DFT results

Within PBEsol, InRh2Y2 (Immm) (remark: without LO-TO splitting) is found to have an ω_max(Γ) of 200 cm⁻¹.

Within PBEsol, AlY8 (I4/mmm) (remark: without LO-TO splitting) is found to have an ω_max(Γ) of 184 cm⁻¹.